Computed values

| formula | symmetry | method | remark | highest optical phonon frequency at Γ [cm⁻¹] |
|---|---|---|---|---|
| AlSe | Pnnm | DFT-r2SCAN | without LO-TO splitting | 440 |
| NbRuRhCu | #47 | DFT-PBEsol | without LO-TO splitting | 234 |